When a silicon-on-hafnium substitution in monoclinic hafnium(IV) oxide (P2₁/c, #14) (net spin 0 μB at charge 0 and 1 μB at charge -1, in a metastable form at charge 0) is calculated with DD-r2SCAN (remark: other motions may carry the capture; one vibration describes it poorly; the carrier changes its orbital on the way; the host also self-traps holes; from an extrapolated curve; such barriers missed their lab check, and real ones can be far lower), the Marcus capture barrier (hole capture at charge -1) is 0.61 eV.

When Au on Si's site next to interstitial H in diamond cubic Si (Fd-3m) (net spin 2 μB at charge 0 and 1 μB at charge -1) is calculated with HSE06 (remark: the spin is unsure; other motions may carry the capture; one vibration describes it poorly; such barriers missed their lab check, and real ones can be far lower), the Marcus capture barrier (hole capture at charge -1) is 0.28 eV.

When a phosphorus-on-nitrogen substitution in β-trisilicon tetranitride (P6₃/m, #176) (on the N site with 3 Si neighbours at a mean 1.74 Å, net spin 1 μB at charge +1 and 0 μB at charge 0, in a metastable form at charge +1) is calculated with DD-r2SCAN (remark: one charge is never the lowest (negative U); one vibration describes it poorly; such barriers missed their lab check, and real ones can be far lower), the Marcus capture barrier (hole capture at charge 0) is 0.02 eV.

We ran HSE06 on a ruthenium-on-gallium substitution in wurtzite gallium mononitride (net spin 0 μB at charge +1 and 1 μB at charge 0) (remark: such barriers missed their lab check, and real ones can be far lower) and found that its Marcus capture barrier (electron capture at charge +1) is 0.01 eV, its classical capture barrier from the configuration-coordinate curves (hole capture at charge 0) is 1.33 eV and its Marcus capture barrier (hole capture at charge 0) is 1.20 eV.